1. W2TlNaO8 (P2/c): r2SCAN meta-GGA electron density of states mass 6.8 m_e, effective density of conduction states at 300 K 4.5e+20 per cm³, distance to the next conduction band 0.00 eV, hole mass 4.2 m_e, hole density of states mass 7.6 m_e, effective density of valence states at 300 K 5.3e+20 per cm³
2. Cu3Tm2CsSe5 (Cmcm): r2SCAN meta-GGA electron density of states mass 0.80 m_e, effective density of conduction states at 300 K 1.8e+19 per cm³, distance to the next conduction band 0.00 eV, hole mass 1.1 m_e, hole density of states mass 1.2 m_e, effective density of valence states at 300 K 3.4e+19 per cm³
3. BaPr2ZnS5 (I4/mcm): r2SCAN meta-GGA electron density of states mass 0.53 m_e, effective density of conduction states at 300 K 9.7e+18 per cm³, distance to the next conduction band 0.85 eV, hole mass 0.84 m_e, hole density of states mass 0.83 m_e, effective density of valence states at 300 K 1.9e+19 per cm³
4. PaK3Cl7 (Cm): r2SCAN+rVV10 electron density of states mass 15 m_e, effective density of conduction states at 300 K 1.5e+21 per cm³, distance to the next conduction band of its spin 0.00 eV, distance to the conduction bottom of the other spin 0.47 eV, hole density of states mass 21 m_e, effective density of valence states at 300 K 2.4e+21 per cm³
5. BaHfSe3 (Cmcm): r2SCAN+rVV10 electron density of states mass 0.75 m_e, effective density of conduction states at 300 K 1.6e+19 per cm³, distance to the next conduction band 0.39 eV, hole mass 0.74 m_e, hole density of states mass 2.5 m_e, effective density of valence states at 300 K 9.7e+19 per cm³
6. InMg2AgS4 (Cm): r2SCAN meta-GGA electron density of states mass 0.24 m_e, effective density of conduction states at 300 K 2.9e+18 per cm³, distance to the next conduction band 1.76 eV, hole mass 1.1 m_e, hole density of states mass 2.8 m_e, effective density of valence states at 300 K 1.2e+20 per cm³
7. W2SmLiO8 (P-1): r2SCAN meta-GGA electron density of states mass 7.1 m_e, effective density of conduction states at 300 K 4.7e+20 per cm³, distance to the next conduction band 0.26 eV, hole mass 4.9 m_e, hole density of states mass 6.1 m_e, effective density of valence states at 300 K 3.8e+20 per cm³
8. Ba2CaNpS6 (P21/c): r2SCAN+rVV10 electron density of states mass 5.9 m_e, effective density of conduction states at 300 K 3.6e+20 per cm³, distance to the next conduction band of its spin 0.00 eV, hole mass 7.9 m_e, hole density of states mass 11 m_e, effective density of valence states at 300 K 9.1e+20 per cm³